First-principles data

Task: estimate the r2SCAN meta-GGA result for CsIO3 in Pmn21.
Answer: I quadrupolar coupling constant C_Q (absolute value) 871 MHz and frequency of the uppermost I NQR line 261 MHz

Q: What does r2SCAN meta-GGA give for SnV₃Ta₂ in P6₃/mmc, hexagonal?
A: The V quadrupolar coupling constant C_Q (absolute value) is 2.67 MHz, the frequency of the uppermost V NQR line is 0.522 MHz, the Sn-site V_zz is -9.93 ×10²¹ V/m² and the EFG asymmetry parameter η at the Sn site is 0.00.

Q: What does r²SCAN+rVV10 give for K3NaNp3Se8 in R-3m?
A: The Na quadrupolar coupling constant C_Q (absolute value) is 0.709 MHz and the frequency of the uppermost Na NQR line is 0.355 MHz.

Q: What does r²SCAN+rVV10 give for AlBi₂S₄I in C2/m, monoclinic?
A: The Al quadrupolar coupling constant C_Q (absolute value) is 9.55 MHz, the frequency of the uppermost Al NQR line is 2.82 MHz, the I-site V_zz is 30.1 ×10²¹ V/m², the EFG asymmetry parameter η at the I site is 0.71, the I quadrupolar coupling constant C_Q (absolute value) is 500 MHz and the frequency of the uppermost I NQR line is 139 MHz.

Q: What does r2SCAN meta-GGA give for CuPd₄Sr₂Ge₃ in P4̄m2, tetragonal?
A: The Cu quadrupolar coupling constant C_Q (absolute value) is 10.6 MHz and the frequency of the uppermost Cu NQR line is 5.31 MHz.

Q: What does r2SCAN meta-GGA give for PdCoZr₄ in P4/mcc, tetragonal?
A: The Co quadrupolar coupling constant C_Q (absolute value) is 8.34 MHz, the frequency of the uppermost Co NQR line is 1.79 MHz, the Pd-site V_zz is -8.14 ×10²¹ V/m², the EFG asymmetry parameter η at the Pd site is 0.00, the Pd quadrupolar coupling constant C_Q (absolute value) is 130 MHz and the frequency of the uppermost Pd NQR line is 39.0 MHz.

Q: What does r²SCAN+rVV10 give for Mg₂KRbP₂ in P4mm, tetragonal?
A: The K quadrupolar coupling constant C_Q (absolute value) is 0.769 MHz, the frequency of the uppermost K NQR line is 0.385 MHz, the Mg-site V_zz is 0.74 ×10²¹ V/m², the EFG asymmetry parameter η at the Mg site is 0.18, the Mg quadrupolar coupling constant C_Q (absolute value) is 3.54 MHz and the frequency of the uppermost Mg NQR line is 1.06 MHz.

Task: estimate the r²SCAN+rVV10 result for CrZnKTe₃ in P2₁/m, monoclinic.
Answer: Zn quadrupolar coupling constant C_Q (absolute value) 7.28 MHz, frequency of the uppermost Zn NQR line 2.18 MHz, Cr-site V_zz 1.33 ×10²¹ V/m², EFG asymmetry parameter η at the Cr site 0.51, Cr quadrupolar coupling constant C_Q (absolute value) 4.84 MHz and frequency of the uppermost Cr NQR line 2.52 MHz

Task: estimate the r2SCAN meta-GGA result for TaHfC₂ in R3̄m, rhombohedral.
Answer: Ta quadrupolar coupling constant C_Q (absolute value) 385 MHz, frequency of the uppermost Ta NQR line 82.6 MHz, C-site V_zz -0.08 ×10²¹ V/m² and EFG asymmetry parameter η at the C site 0.00

Task: estimate the r²SCAN+U result for CsNiNbO2F4 in C2.
Answer: Nb quadrupolar coupling constant C_Q (absolute value) 106 MHz and frequency of the uppermost Nb NQR line 17.0 MHz

Q: What does r2SCAN meta-GGA give for Pt₂LaGeSi in P4/nmm, tetragonal?
A: The Ge quadrupolar coupling constant C_Q (absolute value) is 38.3 MHz, the frequency of the uppermost Ge NQR line is 6.38 MHz, the Si-site V_zz is -0.82 ×10²¹ V/m² and the EFG asymmetry parameter η at the Si site is 0.00.

Q: What does r2SCAN meta-GGA give for MoScGe in P4/nmm, tetragonal?
A: The Ge quadrupolar coupling constant C_Q (absolute value) is 11.8 MHz and the frequency of the uppermost Ge NQR line is 1.96 MHz.

Task: estimate the r²SCAN+U result for V₂SrSbO₈ in C2/m, monoclinic.
Answer: V quadrupolar coupling constant C_Q (absolute value) 3.46 MHz, frequency of the uppermost V NQR line 0.737 MHz, Sb-site V_zz -4.29 ×10²¹ V/m², EFG asymmetry parameter η at the Sb site 0.13, Sb quadrupolar coupling constant C_Q (absolute value) 56.4 MHz and frequency of the uppermost Sb NQR line 16.8 MHz

Q: What does r2SCAN meta-GGA give for CrTa₄Si₃ in I4/mcm, tetragonal?
A: The Cr quadrupolar coupling constant C_Q (absolute value) is 10.1 MHz and the frequency of the uppermost Cr NQR line is 5.07 MHz.

Q: What does r2SCAN meta-GGA give for Zn₂CuGeSe₄ in I4̄2m, tetragonal?
A: The Zn quadrupolar coupling constant C_Q (absolute value) is 1.30 MHz, the frequency of the uppermost Zn NQR line is 0.389 MHz, the Ge-site V_zz is -0.91 ×10²¹ V/m², the EFG asymmetry parameter η at the Ge site is 0.00, the Ge quadrupolar coupling constant C_Q (absolute value) is 4.33 MHz and the frequency of the uppermost Ge NQR line is 0.721 MHz.

Q: What does r²SCAN+U give for Cr₂FeTlO₈ in C2/m, monoclinic?
A: The Cr quadrupolar coupling constant C_Q (absolute value) is 3.13 MHz and the frequency of the uppermost Cr NQR line is 1.76 MHz.